When Gd4O4Se3 (#38) is calculated with r²SCAN shifted to the HSE06 gap, the n_∞ is 2.72, the optical permittivity ε_opt is 7.38, the refractive index at a wavelength of 589 nm is 3.35, the long-wavelength birefringence is 1.129, the birefringence at 589 nm is 2.372 and the photon energy at which the direct absorption coefficient reaches 1 μm⁻¹ is 2.32 eV. When LiIn2Br3 (Pnma) is calculated with r²SCAN+rVV10, the average atomic basin volume of lithium from Bader analysis is 3.7 Å^3, the average atomic basin volume of indium from Bader analysis is 30.9 Å^3 and the average atomic basin volume of bromine from Bader analysis is 38.5 Å^3. When CsWBr6 (#160) is calculated with r²SCAN+U+rVV10, the ab-plane effective electron mass is 2.9 m₀ and the effective mass of electrons along the crystallographic c axis is 2.0 m₀. When Tl3InBr6 (#84) is calculated with r²SCAN+rVV10, the calculated band gap E_g is 2.5 eV. We ran r2SCAN on Sr2MgIn2 (#12) and found that its V_zz at the Mg nucleus is 0.64 ×10²¹ V/m², its (V_xx − V_yy)/V_zz at the Mg site is 0.49, its magnitude of e²qQ/h at the Mg site is 3.07 MHz and its maximum magnesium nuclear quadrupole resonance (NQR) frequency is 0.882 MHz. When FeNi5Pt2 (#139) is calculated with r2SCAN, the Fe local moment is 3.20 Bohr magnetons and the Pt local moment is 0.22 Bohr magnetons. We ran r²SCAN+rVV10 on CrAsSe3 (Pnma) and found that its energy above the ground-state hull is 0.0 meV atom⁻¹, its cohesive energy of the solid is 3.47 eV atom⁻¹ and its mass density is 5.37 g/cm³. We ran r2SCAN on CsPb(CO3)2 (#15) and found that its visible light transmittance of a 10 nm film is 82 %, its width of the hyperbolic region is 0.45 eV and its average imaginary part of the interband relative permittivity (800–2500 nm) is 1.7. We ran r2SCAN on Nd6Pd13Zn4 (#229) and found that its partial DOS of Nd 5d states at E_F per eV and Nd atom is 0.59, its partial DOS of Pd 4d states at E_F per eV and Pd atom is 0.098 and its partial DOS of Zn 3d states at E_F per eV and Zn atom is 0.006. When K2CaZn2Se4 (#12) is calculated with r²SCAN+rVV10, the V_zz at the K nucleus is -0.38 ×10²¹ V/m², the (V_xx − V_yy)/V_zz at the K site is 0.17, the magnitude of e²qQ/h at the K site is 0.558 MHz, the maximum potassium nuclear quadrupole resonance (NQR) frequency is 0.280 MHz, the V_zz at the Ca nucleus is 3.36 ×10²¹ V/m² and the (V_xx − V_yy)/V_zz at the Ca site is 0.02. When KSrInBr6 (#163) is calculated with r²SCAN+rVV10, the ⟨q_Bader⟩(K) is 0.86 e, the ⟨q_Bader⟩(Sr) is 1.60 e, the ⟨q_Bader⟩(In) is 1.55 e and the ⟨q_Bader⟩(Br) is -0.67 e. When SrMg2ZnIn (I4mm) is calculated with r2SCAN, the V_zz at the In nucleus is -3.36 ×10²¹ V/m², the (V_xx − V_yy)/V_zz at the In site is 0.00, the magnitude of e²qQ/h at the In site is 62.8 MHz and the maximum indium nuclear quadrupole resonance (NQR) frequency is 10.5 MHz. We ran r2SCAN on ScZr4Ru5 (P4/mmm) and found that its bare intraband plasma frequency ħω_p is 4.65 eV, its lowest bare plasma energy over all polarisations is 4.23 eV, its lowest volume plasmon energy E_p is 11.63 eV, its solar-weighted absorptance of an optically thick sample is 45 %, its visible light transmittance of a 10 nm film is 24 % and its width of the hyperbolic region is 0.00 eV. We ran r2SCAN on Y2ZnIn2 (Amm2) and found that its V_zz at the Zn nucleus is 3.71 ×10²¹ V/m², its (V_xx − V_yy)/V_zz at the Zn site is 0.64, its magnitude of e²qQ/h at the Zn site is 10.9 MHz and its maximum zinc nuclear quadrupole resonance (NQR) frequency is 3.07 MHz. We ran r2SCAN on Cu6GeWS8 (P63mc) and found that its B/G ratio is 2.32, its v_l is 4.61 km/s, its transverse speed of sound is 2.41 km/s, its average sound speed v_avg is 2.70 km/s, its Debye temperature (Θ_D) is 302 K and its minimum phonon thermal conductivity is 0.74 W m⁻¹ K⁻¹. When RbSrAlF6 (Imma) is calculated with r2SCAN, the nearest-neighbour Al–F distance is 1.78 Å, the nearest-neighbour Sr–F distance is 2.35 Å and the nearest-neighbour Rb–F distance is 2.77 Å.